Crystal  Space group  System  Theory  Remark  Result
(11-20)-oriented LiBa2AgP2 surface  P-6m2, hexagonal  film thickness 11.1 Å  WC  -  calculated bandgap 0.52 eV
Rb2NaMnH6  P-3m1, trigonal  V_{Rb}^0 defect, 60 atoms per supercell  r2SCAN+rVV10  doubtful: differences from other cells or methods may come from unequal k-meshes, smearings or other settings  largest on-site spin moment 1.954 μB
(001)-oriented TaRh2 surface  Pnma, orthorhombic  film thickness 12.3 Å  r2SCAN+SOC  -  average DOS within approximately ±0.2 eV of the Fermi level 0.526 states/eV per atom
CoGa2S4  I-4  -  PBEsol  doubtful: the result may have an error that comes from the set-up or the analysis  calculated max. energy gap near E_F 0.659 eV
Nb3Al2  P4/mbm  (100) surface, 10.4 Å film  PBEsol  -  surface energy 2.62 J/m^2
Rb2TeBr2Cl2I2  C2/m, monoclinic  -  r²SCAN  doubtful  CBM effective mass 0.58 m_e
Zn3Sn2SiO9  C2, monoclinic  -  PBEsol  -  CBM effective mass 0.31 m_e
IrSnS4  C2/m, monoclinic  2D slab, thickness of 2 layers  r2SCAN+D3(BJ)  -  work function Φ 6.45 eV
Co5NiSe8  I-4m2, tetragonal  O_{i}^0 defect, 28-atom supercell, elemental reference states  r²SCAN  -  formation energy 0.06 eV
Cs3Rb2AuSb2  R-3m, rhombohedral  -  PET-OMAD-S (machine-learned potential)  -  volume 41.2 Å^3/atom
(110)-oriented CsInBr3 surface  Fm-3m, cubic  film thickness 16.1 Å  HISS  -  E_vac − E_CBM 4.00 eV
Ta2Te2Se  C2/m, monoclinic  2D slab, 1 monolayer  LDA  -  calculated bandgap 0.00 eV
Cs3K2AuAs2  R-3m, rhombohedral  -  PET-MAD-S 1.6 (machine-learned potential)  without LO-TO splitting  highest phonon wavenumber at q = 0 (without LO–TO splitting) 190 cm⁻¹
(001)-oriented WPd4 surface  I4/m, tetragonal  film thickness 3.8 Å  HISS+SOC  -  calculated bandgap 0.00 eV
(11-20)-oriented CdInPS surface  R3m, rhombohedral  film thickness 4.1 Å  r²SCAN  -  E_vac − E_CBM 3.54 eV
(11-20)-oriented Hf2NiCu3Ga2 surface  P3m1, trigonal  film thickness 8.2 Å  HSE06  -  average DOS within approximately ±0.2 eV of the Fermi level 0.537 states/eV per atom
Sc5RuAl4  P4/mmm  -  PBEsol  -  formation enthalpy -0.52 eV/atom
AgCuIn2Sn2S8  Imm2  -  SCAN+rVV10  -  calculated max. energy gap near E_F 0.748 eV; calculated E_LUMO − E_HOMO 0.748 eV
(010)-oriented wolframite indium niobate surface  -  film thickness 17.4 Å  HSE06  -  calculated lowest direct bandgap 4.905 eV
Cs2CoS2F  P-3m1, trigonal  V_{S}^0 defect, 24-atom supercell, elemental reference states  BEEF-vdW  doubtful: it includes the strain energy of another functional's geometry  formation energy 1.92 eV
Zr3NbTa2Au4  Amm2, orthorhombic  -  HSE06  -  average DOS within approximately ±0.4 eV of the Fermi level 0.623 states/eV per atom; energy of mixing ΔE_mix (reference states: Nb2TaAu2 and Zr2TaAu2, both in space group I4/mmm) -0.507 meV per atom
KAuBr6  P-1  Ba substituting for K, 1 in 4  r²SCAN  -  calculated max. energy gap near E_F 1.389 eV; calculated E_LUMO − E_HOMO 0.000 eV
Cs2ZnSnTe4  I-42m  (100) surface, 4.5 Å film  HSE06  -  calculated lowest direct bandgap 2.328 eV
(001)-oriented Sc3Zr2Co2 surface  C2/m, monoclinic  film thickness 7.4 Å  HSE06  -  work function Φ 2.65 eV
(11-20)-oriented HgAsP surface  R3m, rhombohedral  film thickness 3.5 Å  HSE06  doubtful: it includes the strain energy of another functional's geometry  surface energy 0.39 J/m^2
YNi5B2  Immm, orthorhombic  V_{Y}^0 defect, 32 atoms per supercell  SOGGA11  -  average DOS within approximately ±0.4 eV of the Fermi level 0.563 states/eV per atom
Cd5ZnSe5Te  P1, triclinic  S_{Se} defect (site 2 of 5), substituted fraction x = 1/10  DD-r2SCANH  -  calculated max. energy gap near E_F 1.667 eV; calculated E_LUMO − E_HOMO 1.667 eV
Ga2AlB5N8  R3m, rhombohedral  C_{N} defect (site 6 of 8), x_C = 3.12%  optB88-vdW  doubtful  net magnetic moment of the simulation cell (spin only) 0.118 μB; largest on-site spin moment 0.035 μB
HfCo2Ga  Fm-3m, cubic  V_{Hf}^0 defect, 32 atoms per supercell  PBEsol  doubtful  average DOS within approximately ±0.4 eV of the Fermi level 0.700 states/eV per atom; spin polarization around the Fermi energy 14.75 %; net magnetic moment of the simulation cell (spin only) 3.486 μB; largest on-site spin moment 0.284 μB
potassium μ-oxo-bis(pentachlororuthenate(IV)) (K4Ru2OCl10)  I4/mmm, tetragonal  Te_{Cl} defect (1-fold site), substituted fraction x = 1/20  HSE06  -  length of lattice vector a 7.302 Å; cell parameter along the c axis 17.47 Å; mean dopant–nearest-neighbour distance 2.557 Å; relative change in volume per atom 2.532 %
Mo3B2  P4/mbm, tetragonal  Y_{Mo} defect (12-fold site), x_Y = 8.33%  HSE06  -  average DOS within approximately ±0.4 eV of the Fermi level 0.397 states/eV per atom
(10-10)-oriented LaRu2NiGa4 surface  R-3m, rhombohedral  film thickness 4.8 Å  r²SCAN  -  surface energy 1.42 J/m^2